Simulation summary

| Crystal | Space group | System | Functional | Remark | E_surf [J/m^2] |
|---|---|---|---|---|---|
| Ti3Au4Al | No. 139 | (100) slab, 11.0 Å thick layer | r²SCAN | doubtful: it includes the strain energy of another functional's geometry | 1.44 |
| WCr4 | No. 87 | (110) slab, 4.6 Å thick layer | vdW-DF-C09 | doubtful: it includes the strain energy of another functional's geometry | 4.16 |
| AuSn | No. 62 | (110) slab, 9.9 Å thick layer | GGA-PBEsol | - | 0.64 |
| MgMnAu2 | Fm-3m | (110) surface, 4.5 Å film | PET-OMat-S (machine-learned potential) | - | 0.88 |
| TiMoAl2 | No. 44 | (010) slab, 10.5 Å thick layer | PET-OMat-S (machine-learned potential) | - | 1.84 |
| InAu2SnBi | C2/m | (001) surface, 8.1 Å film | r2SCAN+rVV10 | doubtful: it includes the strain energy of another functional's geometry | 0.53 |
| CaCuBi | P-62m | (10-10) surface, 6.2 Å film | HSE | doubtful: it includes the strain energy of another functional's geometry | 0.78 |
| MnFe2Co3 | No. 123 | (101) slab, 10.7 Å thick layer | MEAM (force field) | - | 2.36 |
| BaRhPt2Ga4 | No. 166 | (10-10) slab, 3.7 Å thick layer | HSE | doubtful: it includes the strain energy of another functional's geometry | 1.12 |
| Ba3Ge4 | No. 71 | (100) slab, 10.6 Å thick layer | PET-MAD-S 1.6 (machine-learned potential) | - | 0.48 |
| RbO8 | No. 12 | (100) slab, 14.0 Å thick layer | HSE | doubtful: it includes the strain energy of another functional's geometry | 0.01 |
| Co8Si | No. 139 | (110) slab, 20.8 Å thick layer | r2SCAN+rVV10 | doubtful: it includes the strain energy of another functional's geometry | 2.83 |
| HfNb2Sn | P21/m | (100) surface, 12.7 Å film | HSE | doubtful: it includes the strain energy of another functional's geometry | 2.29 |
| Ta5Cr | Cmmm | (010) surface, 13.6 Å film | SevenNet-l3i5 (machine-learned potential) | - | 2.28 |
| Ag7Cu3 | No. 99 | (110) slab, 6.0 Å thick layer | r²SCAN | - | 1.14 |
| MgY6Ru5 | Immm | (001) surface, 7.2 Å film | GGA-PBEsol | - | 1.71 |